Computed values

According to a collision-limit estimate on ωB97M(2)//PBE0-D3(BJ), the gas-phase reaction Fe(CO)4(PF3) → Fe(CO)3(PF3) + CO (remark: not checked against measurements; far from the other functionals) has a log10 of the upper-bound first-order rate constant (s⁻¹) in the high-pressure limit at 400 °C of -1.1.
According to RPBE//r2SCAN+rVV10, the reaction Ge (adatom) + Si (top layer) → Ge (top layer) + Si (adatom) (an adatom's exchange into the top layer) on clean Si(001)-2×1, strained by +1.5% in its plane (2.44 nm² cell) (remark: not checked against measurements; a bare dimer is flat rather than buckled in some state; a spin crossing wasn't calculated; its electronic state is in doubt; on this stretched face a flat dimer may be lower) has an activation barrier, largest rise from a minimum to a saddle of 1.24 eV.
According to r2SCAN+rVV10, one Br atom on free-standing graphene bearing a 21.8° tilt boundary built from pentagons and heptagons (remark: r2SCAN+rVV10 missed the one such barrier measured; bonds of the sheet break open) has a ΔE from the free atom to the saddle point for through-sheet diffusion of 9.93 eV, a saddle-point energy for passage through the sheet, referenced to ½ Br2 of 11.09 eV and a transition-state energy for passing through, relative to an adatom on the pristine sheet of 10.67 eV.
According to HSE06 on r2SCAN+rVV10 geometries, a Pca2_1 HfO2 (100) slab in vacuum (6 cation layers) (polar axis along c, 1 O per surface replaced by 2 Cl each, per 25 Å² cell) (remark: not checked against measurements; the bare film is only metastable) has a ΔE per O → 2 Cl exchange vs. the bare slab (HCl in, H2O out, negative if favorable) of -0.660 eV and a change in ionization potential relative to the bare film (from the bulk VBM, averaged over both surfaces) of 0.60 eV.